First-principles data

formula; space group; theory; mean distance from Nb to its 4 nearest neighbours [Å]
La2Ta3NbIr4; C222; DFT-r2SCAN; 2.586
NbO2F; Cc; rVV10; 1.929
fergusonite YNbO4; C2/c; DFT-r2SCAN; 1.887